[harmonic transition-state theory on optB88-vdW//rev-vdW-DF2] reaction Al(EtCp)Cl* → Al(EtCp)* + Cl* on Al/Ru-terminated RuAl(110) (remark: the same calculation in rev-vdW-DF2 missed its lab check on barriers; an adsorbate's ring lies on the surface, and has nearly left its metal): log10 k_fwd (s⁻¹) at 200 °C = 7.3, log10 k_fwd (s⁻¹) at 300 °C = 8.2, log10 k_fwd (s⁻¹) at 400 °C = 8.8
[r²SCAN+rVV10] initially unpassivated rhodium (100) surface with hydrogen adsorbed to an areal density of 10.5 atoms/nm², 1.15 nm² supercell (remark: from a provisional projection; its electronic state is in doubt; r2SCAN+rVV10's magnetism here may be an artefact): initial mean ICOHP of intact Rh–Rh backbonds, surface Rh later bonded to 2 added H = -1.33 eV, final-state average ICOHP of the unbroken back bonds to Rh of surface Rh atoms having 2 added H neighbors = -1.18 eV
[HSE06] wurtzite gallium mononitride, Be atom occupying a Ga lattice site next to an As atom occupying a N lattice site, charge 0, spin 1/2, about Cs symmetry, nucleus: Ga with 3 N at 1.92 to 1.94 Å and 1 As at 2.30 Å, 2.3 Å from the atom with the most spin, mean of 2 alike (remark: the isotropic part lacks core polarization): ⁶⁹Ga isotropic hyperfine coupling = -33.0 MHz, dipolar hyperfine coupling T(⁶⁹Ga) (A∥ = A_iso + 2T) = 5.59 MHz
[HSE06] zinc blende SiGe in F-43m, Ag atom occupying a Si lattice site, an ordered alloy, charge -2, spin 1/2, about C1 symmetry, nucleus: Si with 4 Ge at 2.39 to 2.41 Å, 6.06 Å from the atom with the most spin (remark: the isotropic part lacks core polarization): weakest principal silicon-29 hyperfine coupling = -16.7 MHz, ²⁹Si hyperfine parameter A2 (principal values ordered by magnitude) = -17.4 MHz, ²⁹Si HF tensor principal value Aii (largest in magnitude) = -26.7 MHz
[r²SCAN+rVV10] α-cristobalite SiO2(101) slab bearing 4.9 single silanols (≡Si-OH) per square nanometer of surface, band of the bend of OH bonded to Si (mixed with the Si-O stretch of OH bonded to Si; motion of the slab's own bonds; the lower in wavenumber of 2 such; one mode per cell) at the reacting site before the step O-SiMe3* + ZrCl4 → O-ZrCl3* + SiMe3Cl (earlier: SiMe3(NMe2) binds at O-H and loses NMe2 as HNMe2), 1.6 nm² surface cell (remark: such values missed their lab check in r2SCAN+rVV10): harmonic frequency = 885 1/cm
[r²SCAN + one-dimensional multiphonon theory with HSE06 coupling] 4H-carborundum, Mg atom occupying a Si lattice site next to a Mg atom occupying a Si lattice site, h and k Si sites, moment 2 μB for q = 0 and 3 μB for q = -1, metastable structure for q = 0 (remark: may be a broken-symmetry spin state; the spin is unsure; near or past the s-wave limit, so it only shows fast capture; such values missed their lab check badly, and real capture can be far faster): hole-capture cross section of the -1 charge state at 300 K, direct multiphonon process = 2.1e-13 cm²
[HSE06 on r²SCAN geometries] amorphous In-Ga-Zn oxide (In:Ga:Zn = 2:1:3), Zn atom (bonded to 4 O; 3.26 Å from the defect) at an O vacancy holding one H (charge -1; as H on metal; the missing O was bonded to 1 In and 2 Zn; nearest metals Zn at 1.2 Å, In at 1.8 Å, Zn at 2.0 Å, Zn at 3.2 Å and Zn at 3.3 Å) (remark: such values missed their lab check; a learned potential made the glass; it may ionize in a larger cell; metals trap two of the electrons, and in HSE06 such forms are almost never as stable as charge +1): ⁶⁷Zn quadrupolar coupling constant C_Q = -30.5 MHz
[LDA] Pca2₁ HfO2 with 6.25% Lu on cation sites, compensated by vacancies on 1.56% of O sites, film orientation (111), biaxial strain -2%, alloy model: one Hf30Lu2O63 SQS, domain state: single, tensor axes: 1 = long axis, 3 = P direction from the fluorite reference (remark: not checked against measurements): substrate-clamped piezoelectric constant d33,f in the out-of-plane direction = -2.23 pm/V
[HSE06] LiNbO3-type lithium metatantalate, Pt atom occupying a Li lattice site, Δμi = 0 for all elements, relative to the elemental phases (remark: a hybrid suits this metal reservoir poorly; not checked against measurements): formation energy in the -1 charge state with the Fermi level at the valence band maximum = 9.90 eV
[r²SCAN+rVV10] non-crystalline silicon oxycarbide containing 9 atom % C but no H (simulation cell Si42C10O64), reaction Si-C + HBr → Si-Br + H-C of one molecule with one Si-C bond, for a single site chosen for its low-energy transition state, bond length 1.88 Å, the Si under attack bound to 2 O and 2 C and the departing C to 4 Si, Si–C–Si angles to the bond 87°, 109° and 139° (remark: this method missed its lab check on reaction energies; the glass is a bond-switching model): ΔG of reaction at 25 °C, 1 bar per gas = 1.62 eV, ΔG of reaction at 400 °C, 1 bar per gas = 2.23 eV, ΔG of reaction at 900 °C, 1 bar per gas = 3.02 eV
[ωB97M-V//ωB97X-D3(BJ)] gas-phase dissociation As(iPr)3 → As(iPr)2 + iPr (remark: not checked against measurements): ΔE_diss(0 K) = 2.43 eV
[rev-vdW-DF2] Cu(100) with subsurface interstitial H, adsorbate density 10.2 H nm⁻² (6/cell), lowest-energy subsurface position of the weakest-bound atom for depths down to 2.15 Å, remaining adsorbates on the surface (remark: this method missed its lab check on pure metals; a host atom moved far off its site; metastable, as a structure with another adatom moved lies lower; reference state: metastable, as a structure with another adatom moved lies lower): E − E(H on surface) = 0.30 eV
[rev-vdW-DF2] elementary step AlCl3(ads) + CuI(ads) → AlCl3I(ads) + Cu(ads) on η2-CuAl(001) (Al/Cu termination, axes b < c < a) (remark: this method puts whole depositions too far uphill): ΔE_rxn (species adsorbed separately) = 0.64 eV
[PBEsol] Si(001)-2×1 with adsorbed H on all spectator sites, band of the antisymmetric Si-C stretch of C bonded to four Si (mixed with the rock of SiH3 bonded to C; the lower in wavenumber of 2 such; 2 modes per cell) at the reacting site after the step Si2H6(g) → SiH3* + SiH3* (at the two atoms of one dimer (bare Si and bare C)), 2.4 nm² surface cell (remark: not checked against measurements; the product may have lower forms; less sure, as it couples to atoms that were held; rough, from few k-points): IIR per cell (in-plane, x + y) = 310 km/mol
[HSE06] zinc blende boron nitride, interstitial H atom next to a vacancy on the B sublattice, charge 0, spin 1, about C3v symmetry, nucleus: H with 1 N at 1.02 Å, part of the defect, 2.02 Å from the atom with the most spin: eigenvalue of A(¹H) closest to zero = 1.54 MHz, intermediate-magnitude principal value of the ¹H hyperfine tensor = 1.54 MHz, ¹H HFC Azz (principal value of largest magnitude) = 1.60 MHz
[r²SCAN+rVV10//rev-vdW-DF2] the reaction Ir(MeCp)(chd)* → Ir(chd)* + (MeCp)* on Ir(211) precovered with 7.7 O per nm², 1.82 nm² cell, chd: 1,3-cyclohexadiene (remark: the same calculation in rev-vdW-DF2 missed its lab check on clean surfaces' barriers; an adsorbate's ring lies on the surface, and has nearly left its metal; an adsorbed state may be short-lived; the top lies below the separated reactants or products): activation energy (Ea) relative to the adsorbed reactant state = -0.01 eV